DFT results

We ran transition-state theory on rev-vdW-DF2//r2SCAN+rVV10 on the reaction O-H* + MoCl5 → O-MoCl4* + HCl at a full inhibitor layer of (dimethylamino)trimethylsilane (bound by SiMe3(NMe2) + H* → SiC3H9* + C2H7N; 2.8 per nm²) on a-SiO2 with a surface OH coverage of 4.1 per nm² (1.45 nm² cell, gas at 10 Pa) (remark: not checked against measurements; an unconfirmed saddle; one patch of a glass that a learned potential made; the slab has a lower form; with estimated vibrations) and found that its log10 of the rate constant from the adsorbed state in s⁻¹ at 400 °C is -5.3.